Calculated properties

- CaV2O6 (space group C2/m), neutral O vacancy: DFT-r2SCAN M$_{tot}$(with vacancy) − M$_{tot}$(pristine) 2 μ_B
- cubic strontium manganite, neutral oxygen vacancy: r2SCAN+U M$_{tot}$(with vacancy) − M$_{tot}$(pristine) 0.00 μ_B
- Sr$_3$(BO$_3$)$_2$ (strontium orthoborate) (space group R-3c), neutral boron vacancy: DFT-r2SCAN M$_{tot}$(with vacancy) − M$_{tot}$(pristine) 1 μ_B
- KMnO4 (potassium manganese oxide) (space group I-42m), neutral oxygen-site vacancy (V_O): DFT-r2SCAN M$_{tot}$(with vacancy) − M$_{tot}$(pristine) 0.00 μ_B
- Sr3Be4N4Te (space group P4/nbm), neutral N vacancy: DFT-r2SCAN M$_{tot}$(with vacancy) − M$_{tot}$(pristine) 0.00 μ_B
- KCdAs (space group P4/nmm), neutral cadmium vacancy: DFT-r2SCAN M$_{tot}$(with vacancy) − M$_{tot}$(pristine) 0.00 μ_B
- K$_2$CdThO$_4$ (space group P2/m), neutral cadmium vacancy: DFT-r2SCAN M$_{tot}$(with vacancy) − M$_{tot}$(pristine) 2 μ_B
- Be$_2$SiO$_4$ (beryllium silicate) (space group I-4), neutral silicon vacancy: DFT-r2SCAN M$_{tot}$(with vacancy) − M$_{tot}$(pristine) 4 μ_B
- CdAlBSe$_4$ (space group I-4), neutral cadmium vacancy: r2SCAN+rVV10 M$_{tot}$(with vacancy) − M$_{tot}$(pristine) 2 μ_B
- chalcopyrite copper gallium diselenide (space group I-42d), neutral selenium vacancy: r2SCAN+rVV10 M$_{tot}$(with vacancy) − M$_{tot}$(pristine) 0.00 μ_B
- LiMnO$_2$ (lithium manganese(III) oxide) (space group Pmmn), neutral oxygen vacancy: r2SCAN+U M$_{tot}$(with vacancy) − M$_{tot}$(pristine) 0.00 μ_B
- SrNiTeO$_6$ (space group P312), neutral oxygen vacancy: r2SCAN+U M$_{tot}$(with vacancy) − M$_{tot}$(pristine) 2 μ_B
- Ba$_2$NiMnO$_6$ (space group P-3m1), neutral oxygen vacancy: r2SCAN+U M$_{tot}$(with vacancy) − M$_{tot}$(pristine) 2 μ_B
- Heusler ScNi$_2$Sn, neutral nickel vacancy: DFT-r2SCAN M$_{tot}$(with vacancy) − M$_{tot}$(pristine) 0.00 μ_B
- CuCrO$_4$ (copper(II) chromate) (space group Cmcm), neutral oxygen vacancy: r2SCAN+U M$_{tot}$(with vacancy) − M$_{tot}$(pristine) 0.84 μ_B
- AcGaO$_3$ (space group R-3c), neutral oxygen vacancy: DFT-r2SCAN M$_{tot}$(with vacancy) − M$_{tot}$(pristine) 0.00 μ_B
- SrBe$_2$N$_2$ (space group I4/mcm), neutral nitrogen vacancy: DFT-r2SCAN M$_{tot}$(with vacancy) − M$_{tot}$(pristine) 0.00 μ_B
- Ac$_2$Sn$_2$O$_7$ (space group Fd-3m), neutral oxygen vacancy: DFT-r2SCAN M$_{tot}$(with vacancy) − M$_{tot}$(pristine) 0.00 μ_B
- B1 manganese(II) oxide, neutral oxygen vacancy: r2SCAN+U M$_{tot}$(with vacancy) − M$_{tot}$(pristine) 0.00 μ_B
- LiSr$_4$B$_3$N$_6$ (space group Im-3m), neutral nitrogen vacancy: DFT-r2SCAN M$_{tot}$(with vacancy) − M$_{tot}$(pristine) 0.00 μ_B
- BaSi2B2O8 (space group Pnma), neutral Si vacancy: DFT-r2SCAN M$_{tot}$(with vacancy) − M$_{tot}$(pristine) 0.00 μ_B
- CrVO$_5$ (space group Cm), neutral oxygen vacancy: r2SCAN+U M$_{tot}$(with vacancy) − M$_{tot}$(pristine) 2 μ_B
- Al2TeO6 (space group P42/mnm), neutral O vacancy: DFT-r2SCAN M$_{tot}$(with vacancy) − M$_{tot}$(pristine) 0.00 μ_B
- ordered Ta$_{0.5}$Nb$_{0.5}$WS$_4$ (space group Pmm2), neutral sulfur vacancy: r2SCAN+rVV10 M$_{tot}$(with vacancy) − M$_{tot}$(pristine) 0.00 μ_B
- inverse perovskite Ca3TlN, neutral missing N atom (v_N): r2SCAN+rVV10 M$_{tot}$(with vacancy) − M$_{tot}$(pristine) 0.00 μ_B
- K4FeCrO8 (space group P21/m), neutral O vacancy: DFT-r2SCAN M$_{tot}$(with vacancy) − M$_{tot}$(pristine) 0.00 μ_B
- Sr$_2$MnFeO$_6$ (space group P4/mmm), neutral oxygen vacancy: r2SCAN+U M$_{tot}$(with vacancy) − M$_{tot}$(pristine) 0.92 μ_B
- CdBeSiSe$_4$ (space group I-4), neutral cadmium vacancy: r2SCAN+rVV10 M$_{tot}$(with vacancy) − M$_{tot}$(pristine) 2 μ_B
- BaSnAs$_2$O$_6$ (space group R-3m), neutral oxygen vacancy: DFT-r2SCAN M$_{tot}$(with vacancy) − M$_{tot}$(pristine) 0.00 μ_B
- Al$_4$GeO$_2$(AsO$_4$)$_4$ (space group P1), neutral oxygen vacancy: DFT-r2SCAN M$_{tot}$(with vacancy) − M$_{tot}$(pristine) 0.00 μ_B
- O3-LiVO$_2$, neutral oxygen vacancy: r2SCAN+U M$_{tot}$(with vacancy) − M$_{tot}$(pristine) 0.00 μ_B
- Ba$_2$BiMgO$_6$ (space group Fm-3m), neutral oxygen vacancy: DFT-r2SCAN M$_{tot}$(with vacancy) − M$_{tot}$(pristine) -2.1 μ_B